{"compound": "wurtzite GaN", "space_group": "P63mc", "system": "Al on Ga's site next to Mn on Ga's site, charge +1, spin 3/2, about C1 symmetry, nucleus: N with 1 Mn at 1.88 Å and 3 Ga at 2.00 to 2.01 Å, 1.88 Å from the atom with the most spin", "method": "HSE", "¹⁴N isotropic hyperfine coupling constant [MHz]": -3.96, "nitrogen-14 anisotropic hyperfine parameter (A∥ − a)/2 [MHz]": -2.51, "¹⁴N quadrupole coupling constant e²qQ/h [MHz]": 1.47, "quadrupole asymmetry parameter": 0.33, "integrated spin magnetization in the atom's Voronoi volume [electrons]": -0.105, "s-orbital spin population in the atom's PAW sphere [electrons]": -0.006}
{"compound": "BN", "space_group": "F-43m", "system": "Mg–H complex (Mg_B–H_i), charge +1, spin 1/2, about Cs symmetry, nucleus: N with 3 B at 1.52 Å and 1 Mg at 1.86 Å, with the most spin", "method": "HSE", "remark": "probably depends on the cell's size", "¹⁴N isotropic hyperfine coupling constant [MHz]": 15.3, "nitrogen-14 anisotropic hyperfine parameter (A∥ − a)/2 [MHz]": 18.8, "integrated spin magnetization in the atom's Voronoi volume [electrons]": 0.327, "s-orbital spin population in the atom's PAW sphere [electrons]": 0.010, "Np↑ − Np↓ in the atom's PAW sphere [electrons]": 0.249}
{"compound": "wurtzite AlN", "space_group": "P63mc", "system": "Zr on Al's site, charge -1, spin 1, about C3v symmetry, nucleus: N with 4 Al at 1.92 to 1.93 Å and 1 Zr at 2.66 Å, 2.66 Å from the atom with the most spin", "method": "PBEsol on HSE06 geometries", "¹⁴N isotropic hyperfine coupling constant [MHz]": -0.99, "nitrogen-14 anisotropic hyperfine parameter (A∥ − a)/2 [MHz]": -0.61, "¹⁴N quadrupole coupling constant e²qQ/h [MHz]": 0.80, "integrated spin magnetization in the atom's Voronoi volume [electrons]": 0.068}
{"compound": "β-Si3N4", "space_group": "P63/m", "system": "Al–B complex (Al_Si–B_Si), charge -1, spin 1/2, about Cs symmetry, nucleus: N with 3 Si at 1.73 to 1.75 Å, 2.84 Å from the atom with the most spin, mean of 2 alike", "method": "PBEsol on HSE06 geometries", "¹⁴N isotropic hyperfine coupling constant [MHz]": 3.21, "nitrogen-14 anisotropic hyperfine parameter (A∥ − a)/2 [MHz]": 4.39, "¹⁴N quadrupole coupling constant e²qQ/h [MHz]": -1.46, "integrated spin magnetization in the atom's Voronoi volume [electrons]": 0.082}
{"compound": "hexagonal La2O3", "system": "N–N complex (N_O–N_O), charge +3, spin 1/2, on the O site with 4 La at a mean 2.39 Å and the O site with 4 La at a mean 2.39 Å, about Ci symmetry, nucleus: N with 1 N at 1.18 Å and 4 La at 2.58 to 2.99 Å, part of the defect and with the most spin, mean of 2 alike", "method": "DD-PBE0 on HSE06 geometries", "¹⁴N isotropic hyperfine coupling constant [MHz]": 5.78, "nitrogen-14 anisotropic hyperfine parameter (A∥ − a)/2 [MHz]": 22.5, "¹⁴N quadrupole coupling constant e²qQ/h [MHz]": 5.00, "integrated spin magnetization in the atom's Voronoi volume [electrons]": 0.413}